- YNi4Ga2Al (10-10) surface (R-3m), 4.6 Å thick: GGA-PBEsol γ_surf 1.64 J m-2
- SrCoSeO6 (11-20) surface (P312), 7.3 Å thick: MACE-MPA-0 (machine-learned potential) γ_surf 0.73 J m-2
- AlNbCN (11-20) surface (P3m1), 6.4 Å thick: GGA-PBEsol γ_surf 1.71 J m-2
- LuIrSn (10-10) surface (P-62m), 6.4 Å thick: PET-OMAD-S (machine-learned potential) γ_surf 1.60 J m-2
- Pb5Se4Te (0 0 1) surface (I4/mmm), 15.4 Å thick: DFT-LDA (remark: doubtful: it includes the strain energy of another functional's geometry) γ_surf 0.30 J m-2
- LiFeCl4 (1 0 0) surface (I-4), 8.4 Å thick: PET-OMat-S (machine-learned potential) γ_surf 0.07 J m-2
- alpha-CV2 (0 0 1) surface, 10.0 Å thick: r²SCAN γ_surf 3.34 J m-2
- ScZr5Ru4 (P4/mmm), (101) surface, 12.7 Å film: SG4 (remark: doubtful: it includes the strain energy of another functional's geometry) γ_surf 2.38 J m-2
- Mg2Hf2Pt3 (R-3m), (10-11) surface, 3.9 Å film: GGA-PBEsol γ_surf 1.81 J m-2
- Mg2GaAl2 (0 0 1) surface (P2/m), 6.9 Å thick: GGA-PBEsol γ_surf 0.93 J m-2
- In3Al2P3As2 (1 0 0) surface (Imm2), 8.2 Å thick: MACE-MPA-0+D3(BJ) (machine-learned potential) γ_surf 0.79 J m-2
- Sc3Ag2Ga4 (0 0 1) surface (C2/m), 7.3 Å thick: r2SCAN+rVV10 γ_surf 1.36 J m-2
- BaPd2Ga (11-20) surface (R-3m), 13.1 Å thick: HSE (remark: doubtful: it includes the strain energy of another functional's geometry) γ_surf 0.79 J m-2
- Al3B2P4As (0 1 0) surface (Cm), 3.6 Å thick: GGA-PBEsol γ_surf 0.75 J m-2
- Li2TiN2 (P-3m1), (11-20) surface, 7.6 Å film: rev-vdW-DF2 (remark: doubtful: it includes the strain energy of another functional's geometry) γ_surf 1.94 J m-2
- Ta5Pt (C2/m), (110) surface, 9.5 Å film: BEEF-vdW (remark: doubtful: it includes the strain energy of another functional's geometry) γ_surf 2.83 J m-2